Simulation summary

TaTi2Sn2Se10 [C2/m], sheet, 1 layer by r2SCAN+D3(BJ) -> mean distance to the nearest neighbour 2.595 Å, height between the outermost atoms 3.098 Å, lattice constant a 6.349 Å, lattice constant b 18.67 Å
chalcocyanite (CuSO4), Cu(i)⁰, 48-atom supercell by HSE12s (remark: not the ground state) -> calculated gap between filled and empty levels 0.066 eV, net spin moment of the cell 7 μB, largest spin moment on one atom 0.866 μB